First-principles data

Crystal, Case, Functional, Remark, "out-of-plane displacement of the mobile cation from the layer midplane, positive upward [angstrom]"
a CuInP2S6-type monolayer of AgInP2Se6, "relaxed from a polar start, dipole pointing down", LDA, the same calculation in r2SCAN+rVV10 missed its lab check, 0.235
one-layer AgBiP₂Se₆ sheet adopting the CuInP₂S₆ structure, "P↑, relaxed from a polar initial configuration", LDA, the same calculation in r2SCAN+rVV10 missed its lab check, 0.602
one-layer CuYP₂S₆ sheet adopting the CuInP₂S₆ structure, "P↑, relaxed from a polar initial configuration", PBEsol, the same calculation in r2SCAN+rVV10 missed its lab check; another form is lower than the polar one, 1.240